DFT results

Compound	System	Functional	Remark	Result
bare Ru(0001)	C atom (in C9H10O3Ru; bonded to O, and to 3 Ru of the surface) of reacted tricarbonyl(2,3-dimethylbutadiene)ruthenium (split into C8H10O2Ru (on Ru) and CO (on Ru)), coverage 0.99 per nm²	r2SCAN on r2SCAN+rVV10 geometries	other products may be lower	Bader charge of C (ground state) 0.47 e; Bader charge of C (with the core hole, counting its charge) -0.22 e; adsorbate's gain of Bader electrons with the core hole (which overstates the charge transfer) 1.21
amorphous SiO2 bearing 4.1 OH groups per square nanometer	C atom (in a molecule with no bond to the surface; bonded to 3 H and C) of intact adsorbed BuPO3H2, surface coverage 0.69 nm⁻²	r2SCAN on r2SCAN+rVV10 geometries	one small patch, and a learned potential made the glass; the surface is metastable, as it has a lower form	Bader charge of C (ground state) 0.12 e; Bader charge of C (with the core hole, counting its charge) -1.09 e; adsorbate's gain of Bader electrons with the core hole (which overstates the charge transfer) 0.05
bare (100) face of TiN	C atom (bonded to H, 2 C and Hf; one of 5 alike) of intact adsorbed HfCp(NMe2)3, surface coverage 0.86 nm⁻²	r2SCAN on r2SCAN+rVV10 geometries	-	Bader charge of C (ground state) -0.13 e
p(2×2)-O/Ir(111) (0.25 ML, fcc hollow)	C atom (in C2H5; bonded to 3 H and C; one of 2 alike) of reacted GaEt3 (split into C2H5Ga (on Ir and O), C2H5 (on O) and C2H5 (on Ir)), surface coverage 0.98 nm⁻²	r2SCAN on r2SCAN+rVV10 geometries	other products may be lower	Bader charge of C (ground state) -0.01 e; Bader charge of C (with the core hole, counting its charge) -1.12 e; adsorbate's gain of Bader electrons with the core hole (which overstates the charge transfer) 0.57; range of the initial-state C 1s shifts over the like atoms (highest less lowest) 0.17 eV
clean NiSi(010) surface (indexed in Pnma with b as the shortest axis)	C atom (in C5H5Mg; bonded to H, 2 C and Mg; one of 5 alike) of reacted MgCp2 (split into C5H5Mg (on Ni) and C5H5 (on Ni and Si)), surface coverage 0.89 nm⁻²	r2SCAN on r2SCAN+rVV10 geometries	the thin slab distorts; the surface is metastable, as it has a lower form; other products may be lower; a charge-transfer final state, so the main line may lie higher	Bader charge of C (with the core hole, counting its charge) -1.28 e; adsorbate's gain of Bader electrons with the core hole (which overstates the charge transfer) 0.48
bare RuAl(110)	C atom (in C4H9S; bonded to 2 H and 2 C; one of 2 alike) of reacted BuSH (split into C4H9S (on Ru) and H (on Ru)), coverage 1.00 per nm²	r2SCAN on r2SCAN+rVV10 geometries	other products may be lower	Bader charge of C (ground state) 0.00 e; Bader charge of C (with the core hole, counting its charge) -1.06 e; adsorbate's gain of Bader electrons with the core hole (which overstates the charge transfer) 0.50; range of the initial-state C 1s shifts over the like atoms (highest less lowest) 0.22 eV
bare Cu(111)	C atom (bonded to 3 H and Sb; one of 3 alike) of intact adsorbed SbMe3, coverage 1.14 per nm²	r2SCAN on r2SCAN+rVV10 geometries	-	Bader charge of C (ground state) -0.46 e; Bader charge of C (with the core hole, counting its charge) -1.25 e; adsorbate's gain of Bader electrons with the core hole (which overstates the charge transfer) 0.56
Si3N4(0001) (β phase, NH2: 6.0 nm⁻², NH: 6.0 nm⁻²)	C atom (bonded to 3 H and Al) of intact adsorbed AlMeCl2, surface coverage 0.67 nm⁻²	r2SCAN on r2SCAN+rVV10 geometries	-	Bader charge of C (ground state) -0.72 e; Bader charge of C (with the core hole, counting its charge) -1.37 e; adsorbate's gain of Bader electrons with the core hole (which overstates the charge transfer) 0.08